Formula, Case, Method, Remark, "Most negative segregation energy among the sites, from the most stable site in bulk Ru (negative = attractive) [eV]"
B at the Σ7 (0001) twist grain boundary in hcp Ru, 0.75 solute atoms per nm², RPBE, the same calculation in r2SCAN missed its lab check, -1.22